Computed values

Within r²SCAN+rVV10, In2Se2S in I41md, No. 109 is found to have a hydrogenic donor binding energy of 59.8 meV, an effective Bohr radius of a hydrogenic donor of 15.5 Å and an ε_static (point-charge screening) of 7.9.
Within DFT (r2SCAN), ordered Mg0.5Zn0.5S in P3m1, No. 156 is found to have a hydrogenic donor binding energy of 16.8 meV, an effective Bohr radius of a hydrogenic donor of 30.0 Å and an ε_static (point-charge screening) of 14.3.